Calculated properties

cubic PtSi (space group Pm-3m, cubic) by LDA (remark: without LO-TO splitting) → highest zone-center phonon 110 cm⁻¹
Al3Ga2P3Se3 (space group Pmm2) by SCAN+rVV10 → electron effective mass 0.40 electron masses
orthorhombic VRu2 (space group Immm, orthorhombic) by WC → density of states within about 0.2 eV of the Fermi level 1.401 states/eV per atom, mean Fermi velocity 3.329 10⁵ m/s
orthorhombic WGeSi (space group Fdd2, orthorhombic) by PET-OMAD-S (machine-learned potential) (remark: without LO-TO splitting) → highest zone-center phonon 348 cm⁻¹
α-AgGaO2 (space group R-3m), -2% uniaxial strain along [0001] by LDA → energy relative to the unstrained cell 6.375 meV/atom, uniaxial stress, positive in tension -8.710 GPa
hexagonal Mo2GaC (space group P-6m2, hexagonal) by mBEEF → volume 12.8 Å³ per atom
cubic AlAsO4 (space group Fd-3m, cubic) by GGA-PBEsol → mean electronic relative permittivity 3.492, long-wavelength refractive index (mean over directions) 1.869, birefringence (extraordinary less ordinary index) 0.000; vs experiment: AlAsO4 (trigonal, P3121): refractive index 1.596 (at 589.6 nm)
rhombohedral CsRbSrSe2O8 (space group R3m, rhombohedral) by GGA-PBEsol → lowest optical phonon at the zone centre (negative if imaginary) -57.55 cm⁻¹, mean electronic relative permittivity 2.903, long-wavelength refractive index (mean over directions) 1.704, birefringence (extraordinary less ordinary index) -0.018